crystal & space group & system & functional & mean distance to the nearest neighbour [Å] & distance between the film's outermost nuclei [Å] & shortest distance between two atoms [Å] \\
\hline
MgCdZnS3 & P63mc & (10-10) surface, 6.9 Å film & HSE & 2.306 & 6.482 & 2.150 \\
Pb2Lu & I4/mmm, No. 139 & (110) facet, 10.9 Å thick layer & r²SCAN & 3.253 & 8.470 & 3.218 \\
GaZn2Sc3 & P4/mmm, No. 123 & (110) facet, 7.0 Å thick layer & r²SCAN & 2.840 & 4.853 & 2.810 \\
GaNi2V & P4/mmm, No. 123 & (110) facet, 3.7 Å thick layer & r²SCAN & 2.407 & 2.508 & 2.348 \\
TlCs2As & P21/m, No. 11 & (010) facet, 7.5 Å thick layer & HSE & 3.206 & 5.612 & 2.693 \\
PtCaGe & P-62m, No. 189 & (10-10) facet, 18.2 Å thick layer & r²SCAN & 2.723 & 17.21 & 2.532 \\
IrPdZnSn & I-4m2 & (100) surface, 8.3 Å film & r²SCAN & 2.643 & 6.834 & 2.570 \\
GaNi2Y & P63/mmc, No. 194 & (10-10) facet, 10.6 Å thick layer & r²SCAN & 2.477 & 9.033 & 2.395 \\